## pristine W(110), recoil ejection of W from the surface, kick along the outward normal to the W atom, which has 10 W-W bonds to the surface and is outermost, 0.85 nm² cell at 0 K
r2SCAN results
remark: this method missed its lab check on differences between elements' cohesive energies; the free atom's calculated spin isn't the real one's
unrelaxed removal energy of neutral W (all atoms fixed): 10.13 eV

## Si(111) surface capped with one H per outermost atom and then modified by adding HF at an areal density of 2.6 nm⁻², recoil ejection of H from the surface, primary knock-on atom H, 1.44 Å deeper than the outermost atom, 1 H–Si bond to the slab, directed along the normal toward vacuum, 1.15 nm² cell, 0 K
RPBE on r2SCAN geometries results
remark: the same calculation in r2SCAN missed its lab check on differences between elements' cohesive energies
unrelaxed removal energy of neutral H (all atoms fixed): 3.48 eV

## β-phase Si₃N₄(0001) functionalized with 6.0 OH nm⁻² and 6.0 NH nm⁻², recoil ejection of N from the surface, N atom 1.18 Å below the topmost atom, with 3 N-Si bonds to the surface, recoil along the outward surface normal, 1.50 nm² cell, 0 K
PBEsol on r2SCAN geometries results
remark: not checked against measurements
unrelaxed removal energy of neutral N (all atoms fixed): 11.86 eV

## initially bare monoclinic HfO2(-111), then modified (O replaced by 2 F: 0.8 per nm²), recoil ejection of HfF from the surface, kick along the outward normal to the group HfF as a whole with ligands that it shared with its neighbours, which has 5 Hf-O, 1 Hf-F and 1 F-Hf bonds to the surface and whose Hf lies 1.23 Å below the highest atom, 1.31 nm² cell at 0 K
r2SCAN+rVV10 on r2SCAN geometries results
remark: not checked against measurements
unrelaxed removal energy of neutral HfF (all atoms fixed): 22.27 eV

## Cl-modified Cu(111) (4.6 Cl nm⁻² added to the bare surface), recoil ejection of Cl from the surface, momentum imparted along the outward normal to the topmost atom, Cl, held to the surface by 3 Cl-Cu bonds, 0.66 nm² surface cell at 0 K
r2SCAN+rVV10 on r2SCAN geometries results
remark: the same calculation in r2SCAN missed its lab check on differences between elements' cohesive energies
unrelaxed removal energy of neutral Cl (all atoms fixed): 3.64 eV

## α-cristobalite SiO2(101) with 4.9 single silanols per nm², then modified (added HCl: 3.7 per nm²), recoil ejection of HCl from the surface, kick along the outward normal to the group HCl as a whole, which has no covalent bonds to the surface and whose Cl is outermost, 1.63 nm² cell at 0 K
r2SCAN+rVV10 on r2SCAN geometries results
remark: not checked against measurements
unrelaxed removal energy of neutral HCl (all atoms fixed): 0.86 eV

## clean (100) surface of Si₀.₅Ge₀.₅ with a p(2×2) arrangement of buckled dimers, recoil ejection of Si from the surface, kick 25° from the outward normal at a random open azimuth to the Si atom, which has 3 Si-Ge bonds to the surface and lies 0.88 Å below the highest atom, 1.22 nm² cell at 0 K
HSE06 on r2SCAN geometries results
remark: not checked against measurements
unrelaxed removal energy of neutral Si (all atoms fixed): 6.00 eV

## fluorinated monoclinic ZrO2(001), with 7.5 bridging F per nm², recoil ejection of O from the surface, kick along the outward normal to the O atom, which has 2 O-Zr bonds to the surface and lies 0.22 Å below the highest atom, 1.07 nm² cell at 0 K
PBEsol on r2SCAN geometries results
remark: not checked against measurements
unrelaxed removal energy of neutral O (all atoms fixed): 9.79 eV

## initially bare TiN(100), then modified (N replaced by O: 2.8 per nm²), recoil ejection of O from the surface, O atom 0.14 Å below the topmost atom, with 5 O-Ti bonds to the surface, recoil along the outward surface normal, 0.71 nm² cell, 0 K
RPBE on r2SCAN geometries results
remark: not checked against measurements
unrelaxed removal energy of neutral O (all atoms fixed): 7.38 eV

## monolayer of MoS2, then modified (added O: 5.7 per nm²), recoil ejection of MoO6S from the surface, entire MoO₆S fragment knocked perpendicularly away from the surface, initially held by 1 Mo–O bond with its Mo atom 2.66 Å lower than the highest atom, lateral cell area 1.40 nm², 0 K
r2SCAN results
remark: not checked against measurements
unrelaxed removal energy of neutral MoO₆S (all atoms fixed): 2.95 eV

## Cl-modified Ru(0001) (7.9 Cl nm⁻² added to the bare surface), recoil ejection of Cl from the surface, momentum imparted along the outward normal to the topmost atom, Cl, held to the surface by 3 Cl-Ru bonds, 0.76 nm² surface cell at 0 K
r2SCAN+rVV10 on r2SCAN geometries results
remark: the same calculation in r2SCAN missed its lab check on differences between elements' cohesive energies
unrelaxed removal energy of neutral Cl (all atoms fixed): 3.45 eV

## initially bare Al(111), then modified (added Cl: 4.8 per nm²), recoil ejection of Cl from the surface, kick along the outward normal to the Cl atom, which has 1 Cl-Al bond to the surface and is outermost, 0.83 nm² cell at 0 K
r2SCAN results
remark: this method missed its lab check on differences between elements' cohesive energies
unrelaxed removal energy of neutral Cl (all atoms fixed): 5.06 eV